DFT results

Cu on Hf's site in free-standing monolayer 1T-HfS2 by r2SCAN+rVV10 (remark: a further charge may be stable) -> most stable charge with Fermi level in mid gap -1 e